Compound; Space group; System; Functional; Distance from the W atom to its nearest neighbour, S (charge +3) [Å]; Distance from the W atom to its nearest neighbour, S (charge +2) [Å]; Distance from the W atom to its nearest neighbour, S (charge +1) [Å]; Distance from the W atom to its nearest neighbour, S (charge 0) [Å]; Distance from the W atom to its nearest neighbour, S (charge -1) [Å]; Distance from the W atom to its nearest neighbour, S (charge -2) [Å]
2H-MoS2; P63/mmc; interstitial W; HSE06; 2.44; 2.43; 2.41; 2.25; 2.21; 2.20